Ho2In (10-10) [P63/mmc], a half layer of Ho termination above HoIn by r²SCAN -> change in distance of the outermost Ho atoms from the slab midplane on relaxation -0.40 Å
LiHg3 (10-11) [P63/mmc], 2 Hg termination above LiHg by r²SCAN -> change in distance of the outermost Hg atoms from the slab midplane on relaxation 0.07 Å
Ba2GeP2 (010) [P21/c], Ba termination above Ba and 2 P by r²SCAN+rVV10 -> change in distance of the outermost Ba atoms from the slab midplane on relaxation -0.10 Å
Zr5Sb3P (0001) [P63/mcm], a half layer of Zr2P termination above Zr3Sb3 by r²SCAN -> change in distance of the outermost Zr atoms from the slab midplane on relaxation -0.25 Å, change in distance of the outermost P atoms from the slab midplane on relaxation -0.07 Å
HoCu4Ag (100) [F-43m], a half layer of Ag termination above 2 Cu by r²SCAN -> change in distance of the outermost Ag atoms from the slab midplane on relaxation -0.25 Å
CaNiIn2 (010) [Cmcm], Ca termination above 2 In by r²SCAN -> change in distance of the outermost Ca atoms from the slab midplane on relaxation -0.22 Å
orthorhombic Ca2Ge (100), Ca termination above Ca by r²SCAN -> change in distance of the outermost Ca atoms from the slab midplane on relaxation -0.53 Å
K2Nd(NO3)5·2H2O (110) [Fdd2], O (out of O3H) termination above O, NO (out of NO2), a half layer of N, O (out of NO2), OH, O2H, K, NO2, O2H (out of O3H) and O2H by r²SCAN -> change in distance of the outermost O atoms from the slab midplane on relaxation -0.80 Å
Ba2Sr6Ca3 (10-11) [R-3m], Sr termination above Ca, Ba, Sr, Sr, Sr, Ca and Sr by r²SCAN -> change in distance of the outermost Sr atoms from the slab midplane on relaxation -0.14 Å
BaBiO(BO3) [Pnma], (001) surface, ending in Ba over 2 O by r²SCAN -> change in distance of the outermost Ba atoms from the slab midplane on relaxation -0.15 Å
Mg5TiZn6 (001) [Cmmm], a half layer of Mg termination above 3 Zn by r²SCAN -> change in distance of the outermost Mg atoms from the slab midplane on relaxation -0.06 Å
La2Ni3 (010) [Cmce], La termination above Ni by r²SCAN -> change in distance of the outermost La atoms from the slab midplane on relaxation 0.04 Å